Calculated properties

Q: What does DFT-r2SCAN give for the point defect Cl_i in trimolybdenum silicide (Pm-3n) (p(Cl2) = 1 bar, compound formation neglected) (remark: not checked against measurements)?
A: The log10 of the solubility in Cl atoms per host atom (100 °C) is -108.3, the log10 of the solubility in Cl atoms per host atom (400 °C) is -62.0 and the log10 of the solubility in Cl atoms per host atom (800 °C) is -40.5.